DFT results

1. BiAlO3 (11-20) covered by Mg (0001): r2SCAN+rVV10 shortest distance across the interface 1.89 Å, interface dipole potential step ΔV -0.646 eV